DFT results

CuZr₄C₂N (R-3m, #166), (11-20) face, 6.6 Å thin film by GGA-PBEsol => E_surf 2.60 J/m^2